First-principles data

Calculations on transition state 2 in the cleavage of the Si-Si bond of Si(OH)3-SiH2F, a cluster model of Si, by H2O in aqueous solution (3 further explicit waters, in pure water, associative path; at this point: Si-Si breaks and H transfer) with B3LYP-D4/C-PCM yield a r(Si–Si_leaving) of 3.017 Å and an unsigned wavenumber of the imaginary mode of 162 cm-1.

With B3LYP-D4/C-PCM, we obtain for the first transition state in the aqueous oxidation of the Si-Si bond of Si(OH)F-Si on an edge of a ten-atom cage cut from silicon and capped with H, as on a (100) face (a cluster model of silicon) by H2O2 with NH3 (3 further explicit waters, etchant at 1 mol/L, its parts already together, multistep oxidation; at this point: Si-O forms and H transfer) a r(Si–Si_leaving) of 2.356 Å, an unsigned wavenumber of the imaginary mode of 83 cm-1, a Si···O distance for the bond being formed of 2.386 Å and a bond angle between the attacking and departing groups of 82 degrees.

Calculations on the second transition state in the aqueous oxidation of the Si-Si bond of SiH(OSiH3)(SiH3)-SiH3 (a cluster model of silicon's native oxide) by H2O2 with NH3 (3 further explicit waters, etchant at 1 mol/L, its parts already together, multistep oxidation; at this point: Si-O forms, Si-Si breaks, O-O breaks and H transfer) with B3LYP-D4/C-PCM yield a r(Si–Si_leaving) of 2.488 Å and an unsigned wavenumber of the imaginary mode of 400 cm-1.